Simulation summary

triclinic MnSn3 [P-1] by r2SCAN (remark: another defect is cheaper) → energy cost of the most favourable interchange of two atoms of different species 1.14 eV
C40 VSi2, elements: metals by r2SCAN → energy cost of the most favourable interchange of two atoms of different species 4.19 eV
monoclinic Tl2HfTe3 [P21/m] by r2SCAN (remark: another defect is cheaper) → energy cost of the most favourable interchange of two atoms of different species 1.70 eV
tetragonal Mn2B by r2SCAN → energy cost of the most favourable interchange of two atoms of different species 3.34 eV
B2 FeCo [Pm-3m] by r2SCAN → energy cost of the most favourable interchange of two atoms of different species 0.73 eV
hexagonal Ni3Ga [P63/mmc], elements: metals by r2SCAN → energy cost of the most favourable interchange of two atoms of different species 0.96 eV
SmVO4 [I41/amd] by HSE06 → energy cost of the most favourable interchange of two atoms of different species 6.69 eV
stannite-type Cu2ZnGeS4 by HSE06 → energy cost of the most favourable interchange of two atoms of different species 0.22 eV
monoclinic Cu2ZnSiSe2S2 [C2] by r2SCAN → energy cost of the most favourable interchange of two atoms of different species 0.20 eV
tetragonal BaTe3 [P-421m] by r2SCAN → energy cost of the most favourable interchange of two atoms of different species 2.24 eV
monoclinic MgSnAsP [Cc], elements: metals by r2SCAN → energy cost of the most favourable interchange of two atoms of different species 0.85 eV
trigonal La9Co2Sn3 [P-3m1] by r2SCAN (remark: another defect is cheaper) → energy cost of the most favourable interchange of two atoms of different species 1.79 eV